Simulation summary

r2SCAN on HSE06 geometries run on cubic diamond (carbon), (Mg_C–O_C) defect complex, charge +1, spin 3/2, about Cs symmetry, nucleus: C with 3 C at 1.49 to 1.50 Å and 1 Mg at 2.35 Å, with the most spin (remark: the ground state is unsure; in a test radical the isotropic part was over 25% off the all-electron value) finished: isotropic ¹³C hyperfine coupling a = 61.8 MHz, axial ¹³C hyperfine coupling b (A∥ = a + 2b) = 26.2 MHz
HSE06 hybrid DFT run on monoclinic hafnium oxide in P2₁/c, (Ti_Hf–Nᵢ) defect complex, net spin 0 μB at charge +1 and 1 μB at charge 0, in a metastable form at charge +1 (remark: one charge is never the lowest (negative U); such energies were too low in their lab check) finished: vertical emission energy if radiative (electron capture at charge +1) = 2.67 eV, vertical photoionization energy (electron release from charge 0) = 5.22 eV
G0W0@ωB97X-D3(BJ)//ωB97X-D3(BJ) run on gaseous GaMe(OH2), name: aqua(methyl)gallium (remark: not checked against measurements) finished: binding energy of occupied level 2 (counted from the highest, with levels of like energy grouped) = 11.7 eV, binding energy of occupied level 3 (counted from the highest, with levels of like energy grouped) = 13.2 eV, binding energy of occupied level 4 (counted from the highest, with levels of like energy grouped) = 13.8 eV, binding energy of occupied level 5 (counted from the highest, with levels of like energy grouped) = 15.8 eV, binding energy of occupied level 6 (counted from the highest, with levels of like energy grouped) = 19.8 eV, binding energy of occupied level 7 (counted from the highest, with levels of like energy grouped) = 21.3 eV
r2SCAN+rVV10 run on vitreous Si₂N₂O, reaction Si-N + H2S → Si-SH + H-N of one molecule with one Si-N bond, at one 1.87 Å bond picked for a low transition state and for a low product, with the attacked Si bonded to 1 O and 3 N, and the leaving N to 3 Si at angles of 89° and 153° to the bond (remark: not checked against measurements; a learned potential made the glass) finished: energy of the molecule beside the bond before it reacts (relative to the free gas and the empty glass) = 0.37 eV
HSE06 on r2SCAN geometries run on non-crystalline In–Ga–Zn oxide with [In]:[Ga]:[Zn] = 2:3:1, Ga atom (bonded to 4 O at 1.83 to 1.86 Å) (the higher in coupling of 2 such), defect-free, quenched sample 5 (remark: such values missed their lab check; a learned potential made the glass) finished: quadrupole coupling C_Q of ⁷¹Ga = -9.3 MHz
r2SCAN with a full core hole run on a-Ga-Zn-O (cation ratio Ga:Zn = 5:1), O atom (neighbours Ga at 1.86 Å (which has 4 O), Ga at 1.90 Å (5 O), Ga at 1.99 Å (5 O)), defect-free, quenched sample 5, 1 eV broadening, energy scale calibrated to ZnO's measured peak (remark: such values missed their lab check; a learned potential made the glass) finished: peak energy of the O K-edge absorption (5th of 5 peaks) = 546.0 eV
PBEsol ΔSCF on r2SCAN+rVV10 geometries run on pristine GaN (101̄0) facet, Pt atom (in C8H13Pt; bonded to 4 C, and to N and Ga of the surface) of reacted Pt(MeCp)Me3 (split into C8H13Pt (on Ga and N) and CH3 (on Ga)), coverage 1.01 per nm² (remark: not checked against measurements; other products may be lower; less sure for a transition metal in a compound) finished: core-level Pt 4f7/2 binding-energy shift (relative to Pt bonded to 8 C in gaseous Pt(MeCp)Me3) = -0.99 eV
r2SCAN+rVV10 run on organosilicate glass (SiCOH) with one methyl group to each Si (modelled as Si22C22O33H66), reaction Si-CH3 + HBr → Si-Br + CH4 of one molecule with one Si-CH3 bond, at one 1.84 Å bond picked for a low transition state, with the attacked Si bonded to 3 O and 1 C, and the leaving C to 3 H and 1 Si at angles of 111°, 111° and 112° to the bond, in the product (remark: the glass is a bond-switching model) finished: Bader charge of the attacked Si = 3.13 e, Bader charge of the molecule's Br = -0.70 e
LAK on r2SCAN geometries run on non-crystalline In–Ga–Zn oxide with [In]:[Ga]:[Zn] = 3:1:1, O atom (bonded to 2 In and 1 Ga; 3.98 Å from the defect) at interstitial H (charge -1; as a hydroxyl; nearest metals Ga at 2.6 Å, Ga at 2.7 Å, In at 2.7 Å, In at 2.8 Å and In at 3.2 Å) (remark: such values missed their lab check; a learned potential made the glass; metals trap two of the electrons, and in HSE06 such forms are almost never as stable as charge +1) finished: quadrupole coupling C_Q of ¹⁷O = 5.50 MHz
transition-state theory on HSE06-D3(BJ)//r2SCAN+rVV10 run on (2×1)-reconstructed Si(100) surface with each dimer atom capped by a single H, etch step (*Si)2(*SiH)CF + HF(g) → (*Si)2CHF + *SiHF (HF breaking the C-Si dimer bond; C in place of the reacting Si atom), 1.18 nm² cell (remark: r2SCAN+rVV10 missed its lab check on barriers) finished: log10 of the rate constant of crossing the barrier in s⁻¹ (from the adsorbed state, 25 °C) = -17.0, log10 of the rate constant of crossing the barrier in s⁻¹ (from the adsorbed state, 250 °C) = -4.1, log10 of the rate constant of crossing the barrier in s⁻¹ (from the adsorbed state, 600 °C) = 2.7
HISS run on β-silicon nitride, (Mg_Si–Si_N) defect complex, on the N site with 3 Si neighbours at a mean 1.73 Å, net spin 1 μB at charge +2 and 0 μB at charge +1, in a metastable form at charge +2 (remark: such values missed their lab check) finished: emission width at 0 K (electron capture at charge +2) = 0.71 eV, emission width at 0 K (hole capture at charge +1) = 0.62 eV
TASK run on defect complex of C_O and H near the interface of amorphous HfO₂ on amorphous InGaZnO₄, 1.0 Å into the amorphous InGaZnO4 from interface 2 (remark: one site in one model; a metastable level in HSE06; the glass itself may hold the carrier; the passivant doesn't stay bonded at the defect; includes a wider rearrangement of the stack; the same calculation in HSE06 missed its lab check) finished: transition level above valence band of amorphous InGaZnO4 (+4/+3) = 1.80 eV